Relaxed structures from a DFT study of interstitial F at the metastable form of the coincidence interface of C54 TiSi2(001) with N-terminated wurtzite AlN(000-1)

They can include metastable forms and reference structures, such as a clean host or a free molecule. Learned potentials proposed many of the starting structures, and made any amorphous part.

A periodic cell (Al36FN36Si54Ti27), relaxed in r2SCAN with the first 30 atoms held:
154
Lattice="9.5153 0 0 4.7153 8.2648 0 0.8578 1.5843 25.1035" pbc="T T T"
N 3.264 2.288 20.747
N 4.846 5.055 20.742
N 11.171 5.067 20.727
N 8.016 5.071 20.821
N 9.573 7.799 20.839
N 6.41 7.801 20.876
N 6.425 2.31 20.958
N 9.617 2.317 20.951
N 12.746 7.788 20.97
Al 4.761 3.267 21.393
Al 11.278 3.281 21.377
Al 6.401 5.943 21.395
Al 12.765 5.861 21.38
Al 9.617 5.959 21.353
Al 7.999 8.756 21.404
Al 8.016 3.275 21.486
Al 11.121 8.715 21.503
Al 14.354 8.726 21.539
Si 3.304 4.128 23.579
Ti 5.778 2.685 23.942
Si 5.774 5.519 23.864
Si 10.285 5.495 23.869
Si 7.996 9.505 23.86
Ti 10.445 2.698 23.997
Si 8.1 3.957 23.974
Ti 8.064 6.863 24.004
Ti 12.829 6.898 23.989
Si 5.597 8.288 24.005
Si 10.604 8.311 23.977
Si 12.884 9.576 24.112
Si 3.632 1.815 0.905
Ti 10.833 3.205 0.854
Si 1.385 0.477 0.963
Si 6.086 0.469 1.005
Si 8.435 1.815 1.012
Ti 6.066 3.216 0.962
Si 3.724 4.602 0.952
Si 8.487 4.606 0.972
Si 10.781 5.945 1.004
Si 6.006 5.956 0.994
Ti 8.416 7.339 0.954
Ti 13.188 7.338 1.1
Si 3.763 0.498 3.082
Si 8.514 0.495 3.148
Si 1.3 1.838 3.083
Si 6.064 1.829 3.112
Ti 3.719 3.2 3.085
Ti 8.466 3.225 3.121
Si 6.119 4.607 3.112
Si 10.881 4.568 3.079
Si 3.674 5.91 3.144
Si 8.417 5.96 3.111
Ti 10.834 7.339 3.123
Ti 6.065 7.356 3.117
Ti 2.547 1.16 5.237
Ti 7.298 1.164 5.237
Si 9.705 2.546 5.242
Si 4.938 2.56 5.225
Si 2.509 3.892 5.211
Si 7.265 3.923 5.231
Ti 9.669 5.289 5.225
Si 7.312 6.702 5.248
Si 12.07 6.679 5.224
Si 9.599 8.025 5.224
Ti 4.909 5.302 5.254
Si 4.861 8.043 5.256
Ti 4.962 1.145 7.346
Si 7.344 2.574 7.312
Ti 12.071 5.297 7.333
Ti 9.749 1.16 7.405
Si 2.588 2.57 7.355
Si 4.883 3.91 7.352
Si 9.671 3.942 7.376
Ti 7.257 5.319 7.377
Si 9.696 6.692 7.372
Si 4.949 6.753 7.389
Si 7.272 8.014 7.413
Si 12.055 7.999 7.367
Si 3.728 1.885 9.408
Si 8.449 1.883 9.392
Ti 6.161 3.262 9.444
Si 10.876 5.959 9.431
Si 10.981 8.768 9.41
Ti 10.848 3.199 9.518
Si 3.797 4.704 9.489
Si 8.514 4.666 9.461
Si 6.027 6.067 9.567
Ti 8.505 7.377 9.661
Ti 13.213 7.43 9.678
Si 6.171 8.62 9.705
Ti 4.154 3.229 11.441
F 6.235 2.766 11.457
Ti 8.283 3.217 11.486
Si 3.239 0.769 11.638
Si 9.528 0.897 11.584
Ti 9.656 5.627 11.616
Si 7.133 5.752 11.61
Si 10.959 7.878 11.59
Si 12.327 5.774 11.751
Si 11.201 3.59 11.972
N 11.101 8.642 13.318
N 6.42 5.952 13.351
N 14.331 8.725 13.402
N 4.748 3.224 13.533
N 12.749 5.993 13.547
N 7.931 8.714 13.462
N 7.986 3.14 13.573
N 11.133 3.217 13.735
N 9.551 5.939 13.676
Al 6.358 2.271 13.928
Al 4.825 5.038 14
Al 7.986 4.972 14.038
Al 6.367 7.764 13.982
Al 9.523 7.766 14.034
Al 12.732 7.826 13.996
Al 3.232 2.292 14.092
Al 9.54 2.269 14.103
Al 11.142 5.088 14.159
N 6.395 2.251 15.881
N 4.827 5.061 15.914
N 6.368 7.789 15.892
N 9.553 7.824 15.932
N 12.726 7.83 15.9
N 3.233 2.266 15.981
N 9.57 2.256 15.988
N 7.955 5.019 15.953
N 11.173 5.056 16.028
Al 4.839 3.198 16.445
Al 7.967 3.177 16.486
Al 11.155 3.194 16.496
Al 6.401 5.965 16.489
Al 9.545 5.971 16.459
Al 12.763 5.995 16.482
Al 7.956 8.704 16.494
Al 11.138 8.729 16.508
Al 14.308 8.709 16.53
N 4.856 3.208 18.355
N 7.997 3.197 18.416
N 11.162 3.202 18.387
N 6.414 5.983 18.376
N 9.562 5.981 18.358
N 12.766 6 18.372
N 7.968 8.703 18.383
N 11.161 8.727 18.426
N 14.317 8.717 18.439
Al 3.255 2.288 18.878
Al 4.833 5.051 18.881
Al 7.996 5.051 18.919
Al 11.164 5.06 18.852
Al 9.562 7.799 18.938
Al 6.418 2.298 18.996
Al 9.596 2.296 18.995
Al 6.396 7.798 18.978
Al 12.742 7.8 19.018

A periodic cell (Al36N36Si54Ti27), relaxed in r2SCAN with the first 30 atoms held:
153
Lattice="9.5153 0 0 4.7153 8.2648 0 0.8578 1.5843 25.1035" pbc="T T T"
N 3.264 2.288 20.747
N 4.846 5.055 20.742
N 11.171 5.067 20.727
N 8.016 5.071 20.821
N 9.573 7.799 20.839
N 6.41 7.801 20.876
N 6.425 2.31 20.958
N 9.617 2.317 20.951
N 12.746 7.788 20.97
Al 4.761 3.267 21.393
Al 11.278 3.281 21.377
Al 6.401 5.943 21.395
Al 12.765 5.861 21.38
Al 9.617 5.959 21.353
Al 7.999 8.756 21.404
Al 8.016 3.275 21.486
Al 11.121 8.715 21.503
Al 14.354 8.726 21.539
Si 3.304 4.128 23.579
Ti 5.778 2.685 23.942
Si 5.774 5.519 23.864
Si 10.285 5.495 23.869
Si 7.996 9.505 23.86
Ti 10.445 2.698 23.997
Si 8.1 3.957 23.974
Ti 8.064 6.863 24.004
Ti 12.829 6.898 23.989
Si 5.597 8.288 24.005
Si 10.604 8.311 23.977
Si 12.884 9.576 24.112
Si 3.64 1.839 0.908
Ti 10.841 3.227 0.857
Si 1.394 0.499 0.965
Si 6.096 0.492 1.009
Si 8.442 1.837 1.016
Ti 6.076 3.238 0.967
Si 3.734 4.627 0.958
Si 8.495 4.63 0.974
Si 6.012 5.978 0.999
Si 10.79 5.968 1.008
Ti 8.424 7.362 0.955
Ti 13.197 7.362 1.106
Si 3.767 0.526 3.083
Si 1.303 1.868 3.085
Si 6.068 1.857 3.124
Ti 3.724 3.229 3.094
Ti 8.469 3.254 3.127
Si 6.123 4.636 3.12
Si 10.886 4.596 3.084
Si 8.42 5.99 3.115
Ti 6.067 7.386 3.124
Ti 10.839 7.366 3.13
Si 8.514 0.526 3.16
Si 3.673 5.942 3.159
Ti 2.559 1.207 5.236
Si 4.949 2.608 5.239
Si 9.715 2.587 5.247
Si 2.519 3.937 5.222
Si 7.278 3.966 5.245
Ti 9.681 5.336 5.228
Si 12.083 6.74 5.248
Si 9.607 8.073 5.225
Ti 7.305 1.211 5.262
Ti 4.918 5.346 5.267
Si 7.318 6.746 5.253
Si 4.87 8.095 5.267
Ti 4.971 1.186 7.348
Ti 12.083 5.343 7.349
Ti 9.751 1.215 7.42
Si 2.619 2.603 7.361
Si 7.332 2.635 7.354
Si 4.899 3.956 7.381
Si 9.681 3.978 7.363
Ti 7.27 5.368 7.381
Si 9.705 6.75 7.371
Si 4.938 6.807 7.392
Si 7.278 8.07 7.409
Si 12.018 8.071 7.421
Si 3.819 1.943 9.425
Si 8.446 1.955 9.437
Si 8.564 4.712 9.449
Si 10.871 6.003 9.431
Si 6.25 0.751 9.525
Ti 10.887 3.263 9.472
Ti 6.164 3.409 9.519
Si 3.815 4.792 9.532
Si 6.04 6.175 9.526
Ti 8.508 7.407 9.637
Ti 13.213 7.504 9.671
Si 6.188 8.652 9.712
Ti 4.106 3.26 11.49
Ti 8.408 3.271 11.527
Si 3.237 0.783 11.628
Si 9.557 0.909 11.601
Si 7.008 5.46 11.578
Ti 9.639 5.655 11.612
Si 10.965 7.901 11.578
Si 12.283 5.796 11.718
Si 11.132 3.536 11.945
N 6.404 5.889 13.346
N 11.111 8.625 13.321
N 14.34 8.684 13.404
N 4.782 3.183 13.46
N 12.755 5.958 13.517
N 7.936 8.675 13.455
N 7.989 3.108 13.556
N 11.147 3.191 13.716
N 9.548 5.924 13.673
Al 6.378 2.236 13.931
Al 4.83 5.005 13.991
Al 7.983 4.953 14.026
Al 6.376 7.712 13.958
Al 9.528 7.747 14.028
Al 12.741 7.792 13.984
Al 3.241 2.248 14.067
Al 9.553 2.232 14.089
Al 11.143 5.065 14.136
N 6.399 2.232 15.876
N 4.824 5.027 15.902
N 7.958 4.995 15.943
N 6.373 7.759 15.877
N 9.558 7.805 15.926
N 12.729 7.804 15.89
N 3.244 2.249 15.958
N 9.576 2.235 15.976
N 11.175 5.036 16.01
Al 9.548 5.951 16.449
Al 4.843 3.175 16.453
Al 7.975 3.158 16.482
Al 11.162 3.176 16.484
Al 6.402 5.939 16.479
Al 12.763 5.971 16.475
Al 7.959 8.683 16.482
Al 11.144 8.706 16.503
Al 14.314 8.685 16.517
N 4.858 3.194 18.356
N 8 3.184 18.412
N 11.167 3.19 18.377
N 6.414 5.969 18.368
N 9.564 5.969 18.351
N 12.768 5.987 18.366
N 7.969 8.693 18.374
N 11.165 8.715 18.422
N 14.32 8.704 18.431
Al 3.255 2.277 18.88
Al 4.835 5.04 18.882
Al 7.998 5.041 18.917
Al 11.165 5.049 18.851
Al 9.563 7.789 18.934
Al 6.422 2.286 18.997
Al 9.599 2.284 18.992
Al 6.397 7.787 18.974
Al 12.745 7.789 19.015

A slab (Al36FN36Si54Ti27, net moment 5 μB), relaxed in r2SCAN with the first 30 atoms held:
154
Lattice="9.5153 0 0 4.7153 8.2648 0 0 0 36.88" pbc="T T F"
N 11.171 5.067 13.536
N 3.264 2.288 13.556
N 4.846 5.055 13.551
N 8.016 5.071 13.63
N 9.573 7.799 13.648
N 6.41 7.801 13.685
N 6.425 2.31 13.767
N 9.617 2.317 13.761
N 12.746 7.788 13.779
Al 3.284 0.491 14.213
Al 4.761 3.267 14.203
Al 11.278 3.281 14.186
Al 6.401 5.943 14.205
Al 12.765 5.861 14.19
Al 9.617 5.959 14.163
Al 6.406 0.45 14.312
Al 9.639 0.461 14.348
Al 8.016 3.275 14.295
Si 3.304 4.128 16.388
Si 3.281 1.24 16.669
Si 5.774 5.519 16.674
Si 10.285 5.495 16.679
Si 0.882 0.023 16.814
Si 5.889 0.046 16.786
Ti 5.778 2.685 16.751
Ti 10.445 2.698 16.806
Si 8.1 3.957 16.783
Ti 8.064 6.863 16.813
Ti 12.829 6.898 16.798
Si 8.169 1.311 16.921
N 3.279 0.467 6.53
N 8.025 3.222 6.501
N 12.767 5.977 6.547
N 6.453 0.467 6.555
N 9.625 0.471 6.556
N 4.849 3.221 6.576
N 11.194 3.221 6.565
N 6.425 5.976 6.56
N 9.597 5.973 6.577
Al 3.226 2.26 6.866
Al 6.495 2.332 6.88
Al 9.591 2.356 6.86
Al 7.978 5.007 6.864
Al 11.238 5.039 6.87
Al 4.818 5.105 6.871
Al 6.461 7.808 6.862
Al 9.531 7.844 6.882
Al 12.757 7.755 6.883
N 3.281 2.315 8.842
N 6.425 2.283 8.829
N 9.604 2.274 8.834
N 4.851 5.032 8.842
N 8.02 5.062 8.836
N 11.156 5.059 8.846
N 6.374 7.818 8.831
N 9.612 7.805 8.831
N 12.752 7.849 8.83
Al 3.273 0.463 9.231
Al 12.764 5.985 9.218
Al 6.458 0.47 9.345
Al 9.615 0.472 9.349
Al 4.858 3.212 9.316
Al 8.025 3.212 9.264
Al 11.183 3.213 9.252
Al 6.425 5.982 9.27
Al 9.59 5.978 9.312
N 3.276 0.451 11.196
N 4.869 3.21 11.234
N 11.181 3.212 11.206
N 6.431 5.987 11.211
N 9.585 5.987 11.224
N 12.77 5.998 11.188
N 6.461 0.472 11.289
N 9.614 0.469 11.295
N 8.02 3.211 11.254
Al 4.843 5.064 11.65
Al 11.184 5.06 11.629
Al 3.262 2.289 11.653
Al 8.007 5.061 11.694
Al 6.417 7.807 11.733
Al 9.57 7.811 11.714
Al 6.439 2.308 11.765
Al 9.615 2.309 11.755
Al 12.756 7.797 11.775
Si 4.469 3.387 18.814
Ti 11.667 4.773 18.779
Ti 4.54 0.639 18.869
Si 2.23 2.04 18.873
Si 6.93 2.03 18.921
Si 9.269 3.378 18.927
Ti 6.904 4.778 18.887
Si 4.565 6.165 18.87
Si 9.325 6.167 18.887
Si 6.84 7.519 18.907
Si 11.615 7.512 18.916
Ti 9.311 0.638 19.022
Ti 6.937 0.631 21.045
Ti 2.16 0.653 21.035
Si 4.571 2.06 20.998
Si 2.115 3.393 21
Si 6.88 3.383 21.039
Ti 4.536 4.761 21.01
Ti 9.282 4.788 21.046
Si 11.707 6.131 21.004
Si 6.937 6.169 21.042
Si 9.231 7.528 21.025
Si 9.323 2.058 21.078
Si 4.486 7.476 21.077
Si 5.689 1.334 23.122
Ti 10.464 6.82 23.13
Si 0.942 1.321 23.168
Ti 3.35 2.717 23.158
Ti 8.102 2.72 23.183
Si 5.76 4.112 23.155
Si 10.528 4.089 23.16
Si 3.308 5.437 23.155
Si 8.055 5.442 23.18
Ti 5.711 6.831 23.187
Si 8.101 8.235 23.153
Si 12.864 8.228 23.175
Si 10.45 8.244 25.2
Si 3.308 1.326 25.286
Si 8.073 1.336 25.326
Ti 5.723 2.703 25.268
Ti 10.499 2.702 25.311
Si 3.372 4.107 25.346
Si 5.731 5.413 25.323
Si 10.481 5.447 25.294
Ti 12.877 6.828 25.294
Ti 8.083 6.851 25.3
Si 5.697 8.258 25.286
Si 8.133 4.101 25.359
Si 11.592 7.647 27.257
Ti 4.479 0.551 27.365
Si 6.81 1.931 27.413
Si 4.6 3.436 27.406
Si 9.416 3.448 27.408
Si 9.38 6.155 27.413
Si 6.759 7.608 27.43
Ti 9.257 0.658 27.477
Si 2.181 1.869 27.53
Si 4.728 6.167 27.473
Ti 6.973 4.791 27.568
Ti 11.703 4.926 27.553
Si 8.125 2.587 29.186
Si 4.097 2.063 29.319
Si 7.982 6.776 29.285
Si 12.963 7.018 29.28
Ti 10.422 7.47 29.44
Si 1.974 3.216 29.593
Ti 9.365 4.736 29.582
Ti 4.534 4.646 29.655
Si 11.684 5.419 30.383
F 5.64 4.653 31.065

A slab (Al36N36Si54Ti27, net moment 5.1 μB), relaxed in r2SCAN with the first 30 atoms held:
153
Lattice="9.5153 0 0 4.7153 8.2648 0 0 0 36.88" pbc="T T F"
N 11.171 5.067 13.536
N 3.264 2.288 13.556
N 4.846 5.055 13.551
N 8.016 5.071 13.63
N 9.573 7.799 13.648
N 6.41 7.801 13.685
N 6.425 2.31 13.767
N 9.617 2.317 13.761
N 12.746 7.788 13.779
Al 3.284 0.491 14.213
Al 4.761 3.267 14.203
Al 11.278 3.281 14.186
Al 6.401 5.943 14.205
Al 12.765 5.861 14.19
Al 9.617 5.959 14.163
Al 6.406 0.45 14.312
Al 9.639 0.461 14.348
Al 8.016 3.275 14.295
Si 3.304 4.128 16.388
Si 3.281 1.24 16.669
Si 5.774 5.519 16.674
Si 10.285 5.495 16.679
Si 0.882 0.023 16.814
Si 5.889 0.046 16.786
Ti 5.778 2.685 16.751
Ti 10.445 2.698 16.806
Si 8.1 3.957 16.783
Ti 8.064 6.863 16.813
Ti 12.829 6.898 16.798
Si 8.169 1.311 16.921
N 3.279 0.468 6.521
N 8.025 3.222 6.492
N 12.767 5.977 6.537
N 6.453 0.467 6.552
N 9.622 0.472 6.553
N 4.85 3.219 6.572
N 11.195 3.221 6.566
N 6.425 5.976 6.562
N 9.599 5.976 6.574
Al 3.219 2.262 6.859
Al 6.499 2.331 6.877
Al 9.596 2.362 6.852
Al 7.997 4.996 6.87
Al 11.239 5.033 6.862
Al 4.799 5.094 6.876
Al 6.46 7.83 6.868
Al 9.531 7.847 6.879
Al 12.754 7.754 6.879
N 3.286 2.313 8.84
N 6.426 2.283 8.826
N 9.601 2.271 8.832
N 4.858 5.036 8.836
N 8.013 5.068 8.83
N 11.156 5.065 8.844
N 6.375 7.81 8.825
N 9.612 7.806 8.828
N 12.752 7.849 8.826
Al 3.276 0.464 9.231
Al 11.184 3.213 9.232
Al 12.763 5.988 9.218
Al 6.458 0.47 9.342
Al 9.613 0.472 9.347
Al 4.86 3.209 9.315
Al 8.025 3.21 9.262
Al 6.425 5.982 9.296
Al 9.591 5.981 9.31
N 3.275 0.45 11.194
N 4.87 3.212 11.232
N 11.181 3.212 11.198
N 6.431 5.987 11.22
N 9.583 5.987 11.222
N 12.772 5.998 11.186
N 6.461 0.472 11.287
N 9.615 0.468 11.293
N 8.02 3.213 11.251
Al 3.261 2.291 11.65
Al 11.183 5.058 11.626
Al 4.841 5.063 11.656
Al 8.009 5.06 11.7
Al 6.417 7.81 11.739
Al 9.57 7.812 11.715
Al 6.439 2.308 11.765
Al 9.617 2.31 11.751
Al 12.756 7.797 11.776
Si 4.47 3.388 18.814
Ti 11.666 4.774 18.779
Ti 4.541 0.64 18.869
Si 2.23 2.041 18.873
Si 6.93 2.03 18.921
Si 9.27 3.378 18.927
Ti 6.906 4.779 18.888
Si 4.564 6.165 18.872
Si 9.326 6.17 18.887
Si 6.841 7.52 18.906
Si 11.615 7.512 18.918
Ti 9.311 0.637 19.023
Ti 6.938 0.632 21.047
Ti 2.163 0.653 21.033
Si 4.574 2.059 21
Si 2.114 3.394 20.999
Si 6.882 3.384 21.04
Ti 4.536 4.761 21.012
Ti 9.281 4.789 21.043
Si 11.706 6.133 21.004
Si 6.938 6.17 21.044
Si 9.234 7.529 21.026
Si 9.324 2.057 21.078
Si 4.487 7.475 21.078
Si 5.693 1.334 23.127
Ti 10.464 6.823 23.135
Si 0.949 1.317 23.164
Ti 3.349 2.72 23.156
Ti 8.108 2.724 23.185
Si 5.761 4.111 23.156
Si 10.527 4.1 23.152
Si 3.308 5.436 23.16
Si 8.056 5.443 23.181
Ti 5.711 6.828 23.19
Si 8.099 8.235 23.154
Si 12.865 8.227 23.178
Si 10.452 8.242 25.212
Si 3.306 1.326 25.279
Si 8.073 1.333 25.326
Ti 5.717 2.703 25.273
Ti 10.482 2.702 25.283
Si 3.374 4.114 25.339
Si 5.726 5.406 25.325
Si 10.48 5.442 25.297
Ti 12.879 6.828 25.296
Ti 8.084 6.856 25.305
Si 5.695 8.257 25.293
Si 8.129 4.102 25.365
Si 11.597 7.634 27.271
Ti 4.483 0.56 27.38
Si 6.789 1.912 27.412
Si 4.521 3.297 27.449
Si 9.426 3.441 27.402
Si 9.376 6.16 27.429
Si 6.778 7.62 27.442
Ti 9.252 0.656 27.498
Si 2.174 1.939 27.464
Si 4.735 6.172 27.458
Ti 6.961 4.776 27.569
Ti 11.726 4.909 27.558
Si 8.072 2.619 29.187
Si 7.961 6.731 29.316
Si 12.97 6.993 29.298
Si 4.647 2.033 29.537
Si 2.276 3.165 29.546
Ti 4.579 4.622 29.545
Ti 10.422 7.476 29.465
Ti 9.406 4.702 29.573
Si 11.719 5.356 30.39

A slab (Al36FN36Si54Ti27, net moment 5 μB), relaxed in r2SCAN with the first 30 atoms held:
154
Lattice="9.5153 0 0 4.7153 8.2648 0 0 0 36.88" pbc="T T F"
N 11.171 5.067 13.536
N 3.264 2.288 13.556
N 4.846 5.055 13.551
N 8.016 5.071 13.63
N 9.573 7.799 13.648
N 6.41 7.801 13.685
N 6.425 2.31 13.767
N 9.617 2.317 13.761
N 12.746 7.788 13.779
Al 3.284 0.491 14.213
Al 4.761 3.267 14.203
Al 11.278 3.281 14.186
Al 6.401 5.943 14.205
Al 12.765 5.861 14.19
Al 9.617 5.959 14.163
Al 6.406 0.45 14.312
Al 9.639 0.461 14.348
Al 8.016 3.275 14.295
Si 3.304 4.128 16.388
Si 3.281 1.24 16.669
Si 5.774 5.519 16.674
Si 10.285 5.495 16.679
Si 0.882 0.023 16.814
Si 5.889 0.046 16.786
Ti 5.778 2.685 16.751
Ti 10.445 2.698 16.806
Si 8.1 3.957 16.783
Ti 8.064 6.863 16.813
Ti 12.829 6.898 16.798
Si 8.169 1.311 16.921
N 3.279 0.467 6.53
N 8.025 3.221 6.501
N 12.767 5.977 6.548
N 6.453 0.467 6.555
N 9.625 0.471 6.557
N 4.848 3.221 6.576
N 11.194 3.221 6.565
N 6.425 5.976 6.56
N 9.597 5.973 6.578
Al 3.225 2.26 6.866
Al 6.495 2.332 6.881
Al 9.592 2.356 6.86
Al 7.979 5.007 6.864
Al 11.238 5.039 6.87
Al 4.818 5.105 6.871
Al 6.461 7.808 6.863
Al 9.531 7.844 6.882
Al 12.757 7.755 6.883
N 3.281 2.315 8.842
N 6.425 2.283 8.829
N 9.604 2.274 8.834
N 4.851 5.032 8.842
N 8.02 5.062 8.836
N 11.156 5.059 8.846
N 6.374 7.818 8.831
N 9.612 7.805 8.831
N 12.752 7.85 8.829
Al 3.274 0.463 9.231
Al 12.764 5.986 9.218
Al 6.458 0.47 9.345
Al 9.615 0.472 9.349
Al 4.858 3.212 9.317
Al 8.025 3.212 9.265
Al 11.183 3.213 9.252
Al 6.425 5.982 9.271
Al 9.59 5.978 9.312
N 3.276 0.451 11.196
N 4.869 3.21 11.234
N 11.181 3.212 11.206
N 6.431 5.987 11.211
N 9.585 5.987 11.224
N 12.77 5.998 11.188
N 6.461 0.472 11.289
N 9.614 0.469 11.295
N 8.02 3.211 11.253
Al 4.843 5.064 11.65
Al 11.184 5.06 11.629
Al 3.262 2.289 11.653
Al 8.006 5.061 11.694
Al 6.417 7.807 11.733
Al 9.57 7.812 11.715
Al 6.439 2.308 11.765
Al 9.615 2.31 11.755
Al 12.756 7.797 11.775
Si 4.469 3.386 18.818
Ti 11.666 4.773 18.782
Ti 4.54 0.64 18.873
Si 2.23 2.042 18.875
Si 6.93 2.03 18.921
Si 9.268 3.378 18.926
Ti 6.905 4.779 18.886
Si 4.563 6.163 18.871
Si 9.326 6.169 18.887
Si 6.841 7.52 18.904
Si 11.614 7.513 18.919
Ti 9.311 0.638 19.02
Ti 6.929 0.635 21.047
Ti 2.161 0.652 21.033
Si 4.57 2.062 21.009
Si 2.114 3.392 21.004
Si 6.877 3.382 21.035
Ti 4.534 4.762 21.013
Ti 9.282 4.785 21.044
Si 11.702 6.133 21.008
Si 6.937 6.17 21.039
Si 9.231 7.525 21.03
Si 9.326 2.056 21.074
Si 4.486 7.471 21.068
Si 5.691 1.335 23.147
Ti 10.46 6.829 23.143
Si 0.948 1.305 23.167
Ti 3.345 2.722 23.172
Ti 8.108 2.723 23.173
Si 5.757 4.101 23.158
Si 10.528 4.105 23.165
Si 3.304 5.435 23.16
Si 8.053 5.446 23.174
Ti 5.709 6.827 23.181
Si 8.101 8.237 23.156
Si 12.862 8.22 23.157
Si 10.445 8.23 25.241
Si 3.326 1.316 25.299
Si 8.112 1.311 25.273
Ti 5.699 2.704 25.307
Ti 10.494 2.686 25.294
Si 8.116 4.107 25.33
Si 5.712 5.408 25.309
Si 10.448 5.462 25.31
Ti 12.859 6.845 25.286
Ti 8.074 6.852 25.309
Si 5.736 8.231 25.29
Si 3.355 4.117 25.365
Si 6.941 1.893 27.297
Si 11.608 7.644 27.327
Si 9.398 3.468 27.355
Si 4.685 6.202 27.401
Ti 4.574 0.621 27.461
Ti 9.296 0.643 27.455
Si 2.198 1.908 27.458
Si 4.44 3.419 27.499
Si 9.275 6.185 27.463
Si 6.839 7.555 27.509
Ti 6.918 4.687 27.556
Ti 11.682 4.961 27.551
Si 8.182 2.492 29.163
Si 12.951 7.072 29.333
Si 2.851 3.112 29.41
F 4.95 0.782 29.497
Ti 9.527 4.627 29.535
Ti 4.704 4.822 29.549
Si 7.754 6.425 29.473
Ti 10.341 7.247 29.483
Si 7.078 4.288 30.314
Si 11.85 5.293 30.378

A slab (Al36N36Si54Ti27, net moment 5 μB), relaxed in r2SCAN with the first 30 atoms held:
153
Lattice="9.5153 0 0 4.7153 8.2648 0 0 0 36.88" pbc="T T F"
N 11.171 5.067 13.536
N 3.264 2.288 13.556
N 4.846 5.055 13.551
N 8.016 5.071 13.63
N 9.573 7.799 13.648
N 6.41 7.801 13.685
N 6.425 2.31 13.767
N 9.617 2.317 13.761
N 12.746 7.788 13.779
Al 3.284 0.491 14.213
Al 4.761 3.267 14.203
Al 11.278 3.281 14.186
Al 6.401 5.943 14.205
Al 12.765 5.861 14.19
Al 9.617 5.959 14.163
Al 6.406 0.45 14.312
Al 9.639 0.461 14.348
Al 8.016 3.275 14.295
Si 3.304 4.128 16.388
Si 3.281 1.24 16.669
Si 5.774 5.519 16.674
Si 10.285 5.495 16.679
Si 0.882 0.023 16.814
Si 5.889 0.046 16.786
Ti 5.778 2.685 16.751
Ti 10.445 2.698 16.806
Si 8.1 3.957 16.783
Ti 8.064 6.863 16.813
Ti 12.829 6.898 16.798
Si 8.169 1.311 16.921
N 3.279 0.467 6.53
N 8.025 3.222 6.5
N 12.767 5.977 6.547
N 6.453 0.467 6.555
N 9.625 0.471 6.556
N 4.849 3.222 6.576
N 11.195 3.221 6.564
N 6.425 5.976 6.559
N 9.597 5.973 6.577
Al 3.227 2.259 6.867
Al 6.496 2.332 6.88
Al 9.59 2.356 6.86
Al 7.977 5.007 6.863
Al 11.238 5.041 6.87
Al 4.819 5.106 6.87
Al 6.461 7.807 6.861
Al 9.531 7.844 6.882
Al 12.757 7.755 6.882
N 3.28 2.316 8.841
N 6.425 2.283 8.828
N 9.605 2.274 8.834
N 4.85 5.032 8.842
N 8.02 5.062 8.835
N 11.156 5.058 8.845
N 6.374 7.818 8.831
N 9.612 7.804 8.83
N 12.752 7.85 8.829
Al 3.273 0.463 9.231
Al 12.765 5.985 9.218
Al 6.458 0.47 9.345
Al 9.616 0.472 9.348
Al 4.858 3.212 9.316
Al 8.025 3.212 9.264
Al 11.183 3.213 9.255
Al 6.425 5.982 9.269
Al 9.59 5.978 9.312
N 3.276 0.451 11.196
N 4.869 3.21 11.234
N 11.181 3.212 11.207
N 6.431 5.987 11.21
N 9.585 5.987 11.224
N 12.77 5.998 11.188
N 6.461 0.472 11.289
N 9.614 0.47 11.295
N 8.021 3.211 11.253
Al 4.843 5.064 11.65
Al 11.184 5.061 11.63
Al 3.263 2.289 11.653
Al 8.006 5.062 11.694
Al 6.417 7.807 11.733
Al 9.57 7.812 11.714
Al 6.439 2.308 11.765
Al 9.615 2.309 11.756
Al 12.756 7.797 11.775
Si 4.47 3.387 18.815
Ti 11.666 4.773 18.78
Ti 4.539 0.638 18.87
Si 2.23 2.041 18.875
Si 6.929 2.029 18.921
Si 9.27 3.378 18.927
Ti 6.906 4.778 18.887
Si 4.563 6.166 18.871
Si 9.325 6.169 18.889
Si 6.84 7.518 18.907
Si 11.612 7.511 18.917
Ti 9.311 0.637 19.021
Ti 6.935 0.633 21.046
Ti 2.161 0.652 21.034
Si 4.572 2.06 20.999
Si 2.114 3.392 21.002
Si 6.88 3.382 21.036
Ti 4.534 4.761 21.011
Ti 9.281 4.785 21.045
Si 11.704 6.133 21.007
Si 6.94 6.169 21.04
Si 9.234 7.527 21.03
Si 9.322 2.054 21.078
Si 4.481 7.475 21.074
Si 5.687 1.333 23.123
Ti 10.466 6.82 23.144
Si 0.945 1.324 23.17
Ti 3.349 2.721 23.16
Ti 8.107 2.724 23.181
Si 5.761 4.112 23.154
Si 10.533 4.098 23.167
Si 3.304 5.432 23.162
Si 8.055 5.44 23.183
Ti 5.71 6.832 23.177
Si 8.104 8.239 23.153
Si 12.862 8.229 23.172
Si 10.464 8.247 25.208
Si 3.302 1.342 25.301
Si 8.079 1.341 25.319
Ti 5.729 2.703 25.273
Ti 10.491 2.698 25.319
Si 5.715 5.421 25.303
Si 10.488 5.444 25.334
Ti 12.868 6.834 25.296
Ti 8.088 6.854 25.29
Si 5.703 8.245 25.276
Si 3.357 4.104 25.362
Si 8.144 4.108 25.355
Si 11.592 7.643 27.294
Ti 4.502 0.586 27.352
Si 6.829 1.891 27.416
Si 4.611 3.42 27.392
Si 9.437 3.475 27.442
Si 4.699 6.178 27.45
Si 9.343 6.193 27.437
Si 6.768 7.588 27.42
Ti 9.264 0.65 27.468
Si 2.161 1.854 27.504
Ti 6.955 4.81 27.549
Ti 11.709 4.915 27.634
Si 8.075 2.649 29.214
Si 3.765 2.247 29.252
Si 12.967 7.104 29.305
Si 7.899 6.757 29.363
Ti 10.363 7.481 29.45
Ti 4.487 4.666 29.556
Ti 9.441 4.79 29.581
Si 6.976 4.635 30.221
Si 11.745 5.496 30.401
